r2SCAN on r2SCAN+rVV10 geometries run on TiN(111), with a full layer of O in the places of the next N, and H on one O in three, surface O atom (bonded to 3 Ti, and to Hf of the adsorbate; 0.1 Å above the adsorbate-free surface's top heavy atom) beside intact adsorbed Hf(OMe)4, coverage 1.08 per nm² (remark: an idealized termination) finished: initial-state Bader charge of O (no core hole) = -1.35 e, q_Bader(O) with the core hole (hole charge included) = -0.85 e
r2SCAN on HSE06 geometries run on alpha-quartz silicon dioxide, O_i defect, charge +1, spin 1/2, about C1 symmetry, nucleus: O with 1 O at 1.31 Å and 1 Si at 1.78 Å, with the most spin (remark: in a test radical the isotropic part was over 25% off the all-electron value) finished: a_iso(¹⁷O) = -59.0 MHz, axial component of the ¹⁷O hyperfine tensor, (A∥ − A_iso)/2 = -82.4 MHz